First-principles data

transition-state theory on RPBE with PBEsol's prefactor gives a single Rh adatom at a B step (with a triangular microfacet), with Co in every second site of its edge, of Rh(111) (remark: the same calculation in r2SCAN+rVV10 missed its lab check on barriers; the added element's arrangement is assumed) a rate per path of hopping along the step's foot (25 °C) of 680 s⁻¹, a rate per path of hopping along the step's foot (100 °C) of 50000 s⁻¹, a rate per path of hopping along the step's foot (250 °C) of 6.7e+06 s⁻¹ and a rate per path of hopping along the step's foot (400 °C) of 1e+08 s⁻¹.

transition-state theory on r²SCAN+rVV10 gives one adsorbed platinum atom at a step with a triangular microfacet (B type) on the (111) surface of copper (remark: this method missed its lab check on barriers; the adatom is metastable, as it's lower once it enters or rearranges the surface) a rate per path of hopping along the step's foot (25 °C) of 1000 s⁻¹, a rate per path of hopping along the step's foot (100 °C) of 73000 s⁻¹, a rate per path of hopping along the step's foot (250 °C) of 9.6e+06 s⁻¹ and a rate per path of hopping along the step's foot (400 °C) of 1.4e+08 s⁻¹.

transition-state theory on r²SCAN+rVV10 gives the Rh monomer at an A step (square microfacet) on Ir(111) (remark: this method missed its lab check on barriers) a rate per path of hopping along the step's foot (25 °C) of 0.00015 s⁻¹, a rate per path of hopping along the step's foot (100 °C) of 0.32 s⁻¹, a rate per path of hopping along the step's foot (250 °C) of 2000 s⁻¹ and a rate per path of hopping along the step's foot (400 °C) of 260000 s⁻¹.